Simulation summary

the reaction Mo(cyclo[C(CHCH3)CHCHCHCHCH])(PhEt)* → Mo(PhEt)* + cyclo[C(CHCH3)CHCHCHCHCH]* on Mo(110) (PhEt: ethylbenzene) was studied in RPBE//rev-vdW-DF2 (remark: the barrier may be far too high, as the path may not begin at the reactant's lowest pose), where its energy barrier for the surface reaction from the adsorbed initial state equals 0.08 eV.
decomposition of surface-bound Ru(cyclo-CCHCHCHCH) to adsorbed Ru and adsorbed cyclo-CCHCHCHCH on ruthenium (10-15) was studied in rev-vdW-DF2 (remark: this method missed its lab check), where its energy barrier for the surface reaction from the adsorbed initial state equals 0.90 eV.